- Ti3SbTe6 (R-3): PET-OMat-S (machine-learned potential) (remark: without LO-TO splitting) ω_max(Γ) 255 cm-1